Within rSCAN, the Ga-I (001) surface (11.6 Å film) (remark: doubtful) is found to have a density of states within about 0.2 eV of the Fermi level of 0.218 states/eV per atom. Within GGA-PBE, an Al_Zn center (next to 4 S) in CdZn3S3Se (No. 156) (under +3% of biaxial strain in the (0001) plane (on the ordered crystal's own axes), 1 in 12) is found to have a substitution energy of 0.7 eV. the ilmenite-type MgTiO3 (11-20) surface (5.1 Å film) was studied in LDA+U, where its calculated band gap equals 3.5 eV. As measured, bulk MgTiO3 (R-3) has a band gap of 3.7 eV (298 K). Within GGA-PBE, the B2AlP2As (11-20) surface (No. 156) (5.2 Å film) is found to have a calculated band gap of 0.0 eV.